Task: estimate the rev-vdW-DF2//r²SCAN+rVV10 result for the reaction ZrCp(NMe2)3 → Zr(C5H5)(NMe2)2* + NMe2* (ZrCp(NMe2)3 = (cyclopentadienyl)tris(dimethylamido)zirconium) at a full inhibitor layer of butanethiol (bound by BuSH → C4H9S* + ½ H2; 5.6 per nm²), less one molecule per cell, on clean TiN(100) surface (A = 1.78 nm² per cell) (remark: not checked against measurements; from a constrained structure, not a true saddle; its electronic state is in doubt; the inhibitors move aside, over an unknown barrier; the reference layer relaxed to a lower form).
Answer: activation barrier relative to the adsorbed state 5.73 eV

Q: What does r²SCAN+rVV10 give for the reaction Si-H* + MoOCl4 → Si-Cl* + MoHOCl3 on Si(100)-(2×1) surface with one NH₂ and one H per dimer and all NH₂ groups aligned on one side of the row (A = 1.18 nm² per cell) (remark: this method missed its lab check on barriers; an electron probably moves on adsorption)?
A: The activation barrier relative to the adsorbed state is 0.95 eV.